DFT results

[PBEsol] Y8SiAs4S3 (space group R-3m, #166), neutral As vacancy (site 2 of 2), supercell size: 32 atoms, reference: pure elements: formation energy = 3.62 eV
[LAK] Mg2InAl3O8 (space group C2/m), neutral Al vacancy (6-fold site), 28-atom cell, from the pure elements (remark: doubtful: it includes the strain energy of another functional's geometry): formation energy = 12.15 eV
[PET-OMat-S (machine-learned potential)] PdCo3 (space group P4/mmm, #123), neutral Pd vacancy, in the cobalt-rich limit, using a cell of 32 atoms: formation energy = 1.57 eV
[SG4] MoZr2Ti2C5 (space group R3m, #160), neutral C vacancy (site 3 of 5), supercell size: 40 atoms, reference: pure elements (remark: doubtful: it includes the strain energy of another functional's geometry): formation energy = 0.95 eV
[PBEsol] Au7Bi (space group Fm-3m), neutral H interstitial, 32-atom cell, Au-rich: formation energy = 0.54 eV
[r²SCAN+rVV10] Al3Co2Si (space group Fd-3m, #227), neutral Al-on-Si antisite, supercell size: 24 atoms, reference: pure elements: formation energy = 0.19 eV
[AM05] Pd4Sr3Sb4 (space group Pmmm, #47), neutral Sr self-interstitial, supercell size: 33 atoms, reference: pure elements (remark: doubtful: it includes the strain energy of another functional's geometry): formation energy = 0.42 eV
[PBEsol] Al7P4Sb3 (space group R3), neutral P-on-Sb antisite, 42-atom cell, from the pure elements: formation energy = -0.81 eV
[SevenNet-l3i5 (machine-learned potential)] Zn10Cu2Mg (space group P-1, #2), neutral Cu vacancy, supercell size: 26 atoms, reference: pure elements: formation energy = 0.60 eV
[r2SCAN] GaPtSi (space group P4/nmm, #129), neutral Si vacancy, supercell size: 24 atoms, reference: pure elements: formation energy = 0.96 eV
[HSE06] Sn7Ge9 (space group P1, #1), neutral Ge-on-Sn antisite (site 4 of 7), in the tin-rich limit, using a cell of 32 atoms (remark: doubtful: it includes the strain energy of another functional's geometry): formation energy = -0.16 eV
[HSE06] Ga3AlN3P (space group Pm), neutral Ga vacancy (site 1 of 3), 32-atom cell, from the pure elements (remark: doubtful: it includes the strain energy of another functional's geometry): formation energy = 4.69 eV
[r2SCAN] Ga2AlAs3 (space group P21), neutral As vacancy (next to 1 Al and 3 Ga), 72-atom cell, from the pure elements (remark: doubtful): formation energy = 3.83 eV
[HSE06+D3(BJ)] Ga4In4SSe7 (space group P1, #1), neutral Ga vacancy (site 1 of 4), supercell size: 32 atoms, reference: pure elements (remark: doubtful: it includes the strain energy of another functional's geometry): formation energy = 2.95 eV
[PBEsol] BiGaO3 (space group Cm), neutral Ga-on-Bi antisite, 30-atom cell, from the pure elements: formation energy = 0.21 eV
[r²SCAN+SOC] TaNb14Sn (space group P4/mmm), neutral Ta-on-Nb antisite (site 2 of 5), 32-atom cell, from the pure elements (remark: doubtful: it includes the strain energy of another functional's geometry): formation energy = 0.06 eV
[r2SCAN] InPd2Zr3 (space group P4/mmm, #123), neutral Pd-on-In antisite, supercell size: 24 atoms, reference: pure elements: formation energy = 0.20 eV
[r2SCAN] V15Co (space group Cmmm), neutral V vacancy (site 2 of 7), 32-atom cell, Co-rich: formation energy = 3.03 eV
[SevenNet-0 (machine-learned potential)] HfZrCTe (space group P-3m1), neutral Te-on-Hf antisite, 32-atom cell, from the pure elements: formation energy = 4.02 eV
[HSE06] Ni3IrSi4 (space group R3, #146), neutral Ni vacancy, supercell size: 32 atoms, reference: pure elements (remark: doubtful: it includes the strain energy of another functional's geometry): formation energy = 1.16 eV
[HSE06] Zn3Zr12Hf (space group P4/mmm, #123), neutral Zr vacancy (site 2 of 5), supercell size: 32 atoms, reference: pure elements (remark: doubtful: it includes the strain energy of another functional's geometry): formation energy = 1.48 eV
[r²SCAN+D3(BJ)] WTaS2Se2 (space group P3m1, #156), neutral S-on-W antisite, supercell size: 24 atoms, reference: pure elements: formation energy = 5.74 eV
[r2SCAN] Ga5In2Sb7 (space group R3m, #160), neutral In vacancy (site 2 of 2), supercell size: 42 atoms, reference: pure elements: formation energy = 1.92 eV
[PET-MAD-S 1.6 (machine-learned potential)] In3Sn (space group Pm-3m), neutral In vacancy, 32-atom cell, In-rich: formation energy = 0.16 eV